Computed values

compound & symmetry & functional & shear modulus [GPa] & Young's modulus [GPa] \\
\hline
ReTcC & P63mc & DFT-r2SCAN & 253 & 626 \\
Ba2 Ir3 O10 & C2/m & DFT-r2SCAN & 65 & 166 \\